First-principles data

3C-silicon carbide, Rh incorporated on the Si sublattice (RhSi)
functional: r2SCAN with HSE06 band edges + a polaron self-interaction correction
remark: less sure for a partly filled d or f shell
(+1/0) defect level above the top of the valence band: 1.52 eV
(+1/0) defect level below the bottom of the conduction band: 0.71 eV

Ba (Cmcm), r2SCAN structure, axes a < c < b
functional: r2SCAN+SOC + Boltzmann transport with a constant relaxation time
remark: the same calculation in r2SCAN missed its lab check on Hall coefficients for a constant mean free path; the structure isn't fully relaxed; the lattice has imaginary phonons at 295 K in one or more functionals
low-field Hall coefficient R0 for H ∥ a at T = 295 K: 4.32 ×10⁻¹⁰ m³/C
weak-field ordinary Hall coefficient at 295 K with the magnetic field along the b axis: 5.57 ×10⁻¹⁰ m³/C
low-field ordinary Hall coefficient RH at 295 K for B ∥ c: 36.7 ×10⁻¹⁰ m³/C
ordinary Hall coefficient R0 in the weak-field limit at 295 K, averaged over directions (negative for electron-like carriers): 15.5 ×10⁻¹⁰ m³/C

bare Co(0001), O atom (in CH3O2S; bonded to S, and to 2 Co of the surface) of reacted MeSO3H (split into CH3O2S (on Co) and OH (on Co)), coverage 1.19 per nm²
functional: r2SCAN on r2SCAN+rVV10 geometries
remark: other products may be lower
Bader charge on O in the ground state: -1.25 e
final-state Bader charge of O, including the core-hole charge: -0.79 e
ΔN_Bader of the adsorbate (core-hole state minus ground state, overestimates charge transfer): 0.60

the gas-phase ion-pair formation e⁻ + SiMe3(iBu) → SiMe3⁻ + iBu⁺ (rearranged) + e⁻
functional: PBE0-D3(BJ)//ωB97X-D3(BJ)
remark: not checked against measurements
Eth (thermochemical, 0 K): 9.33 eV

interstitial O in a-InGaZnO4 cooled at a rate of 3 K ps⁻¹, at a site where it rests at charge 0 as a peroxide ion, with O bonded to Ga at 1.93 Å, Ga at 1.94 Å, and O bonded to In at 2.25 Å, Zn at 2.38 Å, Fermi level at the conduction band minimum, against ½O2
functional: DD-PBE0
remark: a learned potential made the glass; not checked against measurements, and a related check on crystals missed; a single hole may be bound too weakly; one site in one model
formation energy of the defect in the -1 charge state: 0.10 eV

tetragonal (P42/nmc) phase of HfO2 doped with Be on 3.12% of cation sites, with 1.56% of the O sites vacant for charge compensation, on a (111) polar-phase template at 0% epitaxial strain, in its own energetically favored orientation, one Hf31BeO63 quasirandom configuration
functional: HSE06 on r2SCAN+rVV10 geometries
remark: not checked against measurements; the tetragonal cell is distorted, and is tetragonal only on average
theoretical energy band gap (counting any defect levels): 6.15 eV

N vacancy in the near-interface region of a SiO2/Si3N4 heterostructure, a-Si3N4 side, 1.1 Å from interface 2, site with 3 Si nearest neighbors
functional: r²SCAN
remark: one site in one model; the defect moves or rebonds away from this site; the same calculation in HSE06 missed its lab check
defect effective U parameter centered on charge state 0: 0.51 eV

interstitial H in amorphous In-Ga-Zn oxide (In:Ga:Zn = 1:3:2), 168-atom sample no. 2
functional: DD-PBE0
remark: a learned potential made the glass; not checked against measurements
conduction band minimum minus the (+1/-1) transition level from the lowest formation energy over sites in each charge state (only the hydride included for -1): -0.14 eV
energy of the conduction band minimum relative to the (+1/-1) transition level, between each charge state's most favourable site: 0.01 eV

gas-phase electron-impact dissociative ionization AuI2 + e⁻ → I⁺ + AuI + 2e⁻
functional: ωB97M-V//ωB97X-D3(BJ)
remark: not checked against measurements
Eth (thermochemical, 0 K): 11.94 eV

an isolated pair of neutral Sr and Os atoms, lowest electronic state found, relative to the separate atoms
functional: scalar-relativistic LDA
remark: not checked against measurements
potential energy of interaction with the atoms 0.8 Å apart: 601.7 eV
potential energy of interaction with the atoms 0.9 Å apart: 364.4 eV
potential energy of interaction with the atoms 1 Å apart: 222.1 eV

clean (0001) surface of ruthenium, reaction HfCpCl3 → C5H4Cl3Hf* + H* (by C-H scission; HfCpCl3 = trichloro(cyclopentadienyl)hafnium) at a full inhibitor layer of acetic acid (bound by AcOH → C2H3O2* + ½ H2; 7.6 per nm²), less one molecule per cell,, 1.57 nm² surface unit cell
functional: r2SCAN+rVV10
d(C–H) of the reacting pair at the TS: 1.65 angstrom
d(H–Ru) of the reacting pair at the TS: 1.63 angstrom
d(C–Ru) of the reacting pair at the TS: 2.46 angstrom

beta-silicon nitride, Pt incorporated on the Si sublattice (PtSi)
functional: DD-RSH-CAM
d_min(Pt–N), q = -1: 1.96 angstrom
magnitude of the Pt displacement from its lattice site for defect charge -1: 0.15 angstrom
d_min(Pt–N), q = -2: 2.04 angstrom
magnitude of the Pt displacement from its lattice site for defect charge -2: 0.23 angstrom
d_min(Pt–N), q = -3: 2.00 angstrom
magnitude of the Pt displacement from its lattice site for defect charge -3: 0.51 angstrom

polar dissociation of an isolated OsH3 molecule to OsH2⁺ and H⁻ by electron impact
functional: PBE0-D3(BJ)//ωB97X-D3(BJ)
remark: not checked against measurements
Eth (thermochemical, 0 K): 10.66 eV

free-standing Hf0.5Zr0.5O2 slab (parent phase: polar orthorhombic Pca21, orientation: (001), cation layers: 6), alternating hafnium and zirconium planes, polar c axis, oxygen replaced with fluorine in a 1:2 ratio, 1 O replaced for every 26 Å² of each face, faces designated by the polarization as cut
functional: PBEsol on r2SCAN+rVV10 geometries
remark: not checked against measurements; the film left that phase as it relaxed, and what it became depends on the search; rough, as the bare film leaves this phase
E_sub per substitution of 2 F for one O on the pristine slab, using HF and producing H2O (negative when energetically favoured): -2.546 eV

gas-phase electron–NbOF collision process yielding the NbO⁺ fragment ion, a neutral F atom and 2 free electrons
functional: CCSD(T)//ωB97X-D3(BJ)
remark: not checked against measurements; some of this molecule's thresholds have a large triples correction
Eth (thermochemical, 0 K): 12.96 eV

abstraction WO2Cl2(g) + CH3(g) → WO2Cl(g) + CH3Cl(g)
functional: CCSD(T)//ωB97X-D3(BJ)
remark: the same calculation in ωB97M-V missed its lab check on transition metals' reaction enthalpies; strong spin-orbit coupling is left out
ΔH_rxn at 298 K: 97.1 kJ mol⁻¹

gas-phase ion-pair formation e⁻ + Ta(NMe2)3 → Ta(NMe2)2⁺ + NMe2⁻ + e⁻
functional: PBE0-D3(BJ)//ωB97X-D3(BJ)
remark: not checked against measurements; a ground state's spin is unsure
Eth (thermochemical, 0 K): 8.84 eV

amorphous organosilicate dielectric (SiCOH) averaging 0.33 methyl groups per silicon atom (simulated as Si30C10O55H30), reaction Si-CH3 + H2 → Si-H + CH4 of one molecule with one Si-CH3 bond, one representative site, d(Si–C) = 1.83 Å, attacked Si bound to 3 O + 1 C, leaving C to 3 H + 1 Si, ∠Si–C–X = 110°, 111°, 112°
functional: r2SCAN+rVV10
remark: this method missed its lab check on reaction energies; the glass is a bond-switching model
net reaction energy (zero at infinitely separated molecule and glass, byproduct evolved as free gas, exothermic negative): -0.03 eV

amorphous oxide with a metal composition of In:Ga:Zn = 1:3:6, H atom (neighbours Ga at 1.56 Å (which has 3 O), Zn at 2.20 Å (4 O); nearest O at 2.50 and 2.63 Å) at an O vacancy holding one H (charge -1; as H on metal; the missing O was bonded to 2 Ga and 2 Zn; nearest metals Ga at 1.8 Å, Ga at 2.2 Å, Zn at 2.4 Å, Zn at 2.6 Å and Zn at 2.9 Å)
functional: r²SCAN
remark: such values missed their lab check, which had only other elements; a learned potential made the glass; metals trap two of the electrons, and in HSE06 such forms are almost never as stable as charge +1
C_Q(²H): 0.075 MHz
electric-field-gradient (EFG) asymmetry η: 0.14

added V atom in a-SiO2, ensemble mean over amorphous models, lowest-energy site in each
functional: HSE06 on r2SCAN geometries
remark: not checked against measurements; a learned potential made the glass
(+3/+2) defect level above the top of the valence band: 0.66 eV
(+2/+1) defect level above the top of the valence band: 4.02 eV
(+1/0) defect level above the top of the valence band: 4.73 eV

electron-induced ion-pair dissociation of gaseous TiF4(PH3) into PH3⁺ and TiF4⁻
functional: ωB97M-V//ωB97X-D3(BJ)
remark: not checked against measurements
Eth (thermochemical, 0 K): 8.26 eV

gaseous CoCl2(C2H4), name: dichloro(ethylene)cobalt
functional: r2SCAN-D4//ωB97X-D3(BJ)
remark: not checked against measurements; a ground state's spin is unsure
IE_ad: 8.76 eV

hexagonal niobium disilicide (NbSi2) (P6222), off-center O_Si
functional: GGA-PBEsol
remark: not checked against measurements
defect formation energy relative to the lowest-energy O site at the Nb-rich limit where a native defect becomes spontaneous: 0.00 eV
defect formation energy relative to the lowest-energy O site at the Si-rich limit where a native defect becomes spontaneous: 3.02 eV
relative formation energy of O (most stable site = 0) at chemical potentials midway between the two limits: 0.81 eV

gaseous Se(NH2)(OiPr), name: amido(isopropoxo)selenium
functional: binary-encounter-Bethe (BEB) theory on Hartree-Fock orbitals with an ωB97M-V threshold
remark: not checked against measurements
70 eV total electron ionisation (EI) cross-section: 15.5 Å²
100 eV total electron ionisation (EI) cross-section: 15.2 Å²
200 eV total electron ionisation (EI) cross-section: 12.1 Å²
500 eV total electron ionisation (EI) cross-section: 7.15 Å²
1000 eV total electron ionisation (EI) cross-section: 4.34 Å²